DFT results

| Crystal | Space group | System | Method | Remark | Defect formation energy [eV] |
|---|---|---|---|---|---|
| CdPb3Sn2Te6 | #6 | neutral tin vacancy (site 1 of 2), 24-atom cell, from the pure elements | optB88-vdW | doubtful: it includes the strain energy of another functional's geometry | 1.26 |
| CdMgO4Zn2 | #10 | neutral magnesium vacancy, 32-atom cell, from the pure elements | MACE-MPA-0+D3(BJ) (machine-learned potential) | - | 5.43 |
| Mg4NiRh | #97 | neutral interstitial oxygen atom, 24-atom cell, from the pure elements | AM05 | doubtful: it includes the strain energy of another functional's geometry | -3.51 |
| monoclinic KLuO8W2 | - | neutral oxygen vacancy (site 2 of 4), 24-atom cell, from the pure elements | SOGGA | doubtful: it includes the strain energy of another functional's geometry | 5.88 |
| Ge4Si5C3 | P3m1 | neutral Si vacancy (site 2 of 5), 48-atom cell, from the pure elements | GGA-PBEsol | - | 3.44 |
| Cu4LaPd8 | #12 | neutral palladium vacancy (14-fold site), 26-atom cell, from the pure elements | GGA-PBEsol | - | 1.52 |
| Sn2Si5C6Ge | P1 | neutral Si-on-Sn antisite (next to 2 C), 28-atom cell, from the pure elements | PET-MAD-S 1.6 (machine-learned potential) | - | -1.81 |
| ordered Mg0.5Hg0.5S | #166 | neutral magnesium antisite on the mercury site, 28-atom cell, from the pure elements | HSE06 hybrid DFT | doubtful: it includes the strain energy of another functional's geometry | -0.90 |
| Ti5GeSi2 | Ama2 | neutral Si interstitial, 32-atom cell, from the pure elements | GGA-PBEsol | - | -0.50 |
| BGa3P4 | #38 | neutral boron interstitial, 32-atom cell, from the pure elements | r2SCAN+D4 | doubtful: it includes the strain energy of another functional's geometry | 1.58 |
| ordered In0.75Al0.25As | #160 | neutral arsenic vacancy (site 6 of 8), 48-atom cell, from the pure elements | HSE06 hybrid DFT | doubtful | 2.99 |
| Al4Ge2Mg2Rh | #12 | neutral germanium vacancy, 36-atom cell, from the pure elements | GGA-PBEsol | - | 1.66 |
| AgBa2Cu | #2 | neutral silver vacancy, 32-atom cell, from the pure elements | HSE06 hybrid DFT | doubtful: it includes the strain energy of another functional's geometry | 0.72 |
| Ba2NiRh | #160 | neutral nickel antisite on the rhodium site, 28-atom cell, from the pure elements | r2SCAN meta-GGA | - | 0.67 |
| Al2SSe2 | Imm2 | neutral S interstitial, 45-atom cell, from the pure elements | GGA-PBEsol | - | 0.62 |
| V11Ir | C2/m | neutral V vacancy (site 1 of 5), 24-atom cell, V-rich | PET-OMAD-S (machine-learned potential) | - | 2.38 |